Computed values

Compound & Symmetry & Functional & Result & lab value \\
\hline
BeBr$_{2}$Li$_{2}$Te & P6$_{3}$mc, No. 186 & r2SCAN meta-GGA & density ρ 3.55 g cm⁻³; energy relative to competing phases 50 meV/atom; cohesive energy (E$_{coh}$) 3.25 eV per atom & - \\
HgMn2Te2 & I4/mmm & r2SCAN+rVV10 & density ρ 6.44 g cm⁻³; energy relative to competing phases 53 meV/atom; cohesive energy (E$_{coh}$) 2.94 eV per atom & - \\
I$_{3}$S$_{3}$SbSc$_{2}$ & P2$_{1}$/m, No. 11 & r2SCAN+D4 & density ρ 4.04 g cm⁻³; energy relative to competing phases 53 meV/atom & - \\
Sc$_{2}$TaPt$_{5}$ intermetallic & P4/mmm, No. 123 & DFT (PBE) & density ρ 15.59 g cm⁻³; cohesive energy (E$_{coh}$) 6.43 eV per atom; DOS at the Fermi level 0.49 per eV per atom & - \\
strontium dibromide & I4$_{1}$/amd, No. 141 & r2SCAN meta-GGA & density ρ 3.20 g cm⁻³; energy relative to competing phases 50 meV/atom; cohesive energy (E$_{coh}$) 3.86 eV per atom & SrBr2 (P4/n): cohesive energy = 263.6 kcal/mol; SrBr2 (tetragonal, P4/n): density = 4.216 g/cm³ (298 K) \\
MnLa₂H₇ & R3̄m, rhombohedral & r2SCAN meta-GGA & density ρ 3.88 g cm⁻³; energy relative to competing phases 66 meV/atom; cohesive energy (E$_{coh}$) 3.25 eV per atom & - \\
barium chromium fluoride (Ba$_{2}$CrF$_{6}$) & P2$_{1}$/c, No. 14 & r2SCAN+U & density ρ 4.69 g cm⁻³ & - \\
Cs2MgAs2 & Ibam & r2SCAN+rVV10 & density ρ 3.52 g cm⁻³; energy relative to competing phases 223 meV/atom; cohesive energy (E$_{coh}$) 2.44 eV per atom & - \\
Y$_{5}$Pd$_{2}$Bi intermetallic & I4/mcm, No. 140 & r2SCAN meta-GGA & density ρ 6.84 g cm⁻³; energy relative to competing phases 4 meV/atom; cohesive energy (E$_{coh}$) 4.64 eV per atom; DOS at the Fermi level 0.71 per eV per atom & - \\
W2Pt6In2P & P4/mmm & r2SCAN meta-GGA & density ρ 16.78 g cm⁻³; energy relative to competing phases 461 meV/atom; cohesive energy (E$_{coh}$) 5.32 eV per atom; DOS at the Fermi level 0.65 per eV per atom & - \\
IIrSe & C2/m, No. 12 & r2SCAN+D4 & density ρ 8.61 g cm⁻³; energy relative to competing phases 64 meV/atom & - \\
radium manganese oxide (Ra$_{5}$Mn$_{2}$O$_{9}$) & Imm2, No. 44 & r2SCAN+U & density ρ 8.32 g cm⁻³; energy relative to competing phases 58 meV/atom & - \\
CoNiPt$_{2}$ intermetallic & P4/mmm, No. 123 & r2SCAN meta-GGA & density ρ 15.84 g cm⁻³; energy relative to competing phases -10 meV/atom; cohesive energy (E$_{coh}$) 5.33 eV per atom; DOS at the Fermi level 0.72 per eV per atom & - \\
lithium bismuth iodide (Li$_{5}$BiI$_{2}$) & P6$_{3}$/mmc, No. 194 & r2SCAN+rVV10 & density ρ 3.85 g cm⁻³; energy relative to competing phases 37 meV/atom; cohesive energy (E$_{coh}$) 2.65 eV per atom & - \\
Co3Ge2 & C2/m & r2SCAN meta-GGA & density ρ 8.45 g cm⁻³; energy relative to competing phases 303 meV/atom; cohesive energy (E$_{coh}$) 4.17 eV per atom; DOS at the Fermi level 0.42 per eV per atom & - \\
SbSiTe₃ & R3̄, rhombohedral & r2SCAN+rVV10 & density ρ 5.43 g cm⁻³; energy relative to competing phases -38 meV/atom; cohesive energy (E$_{coh}$) 3.14 eV per atom & - \\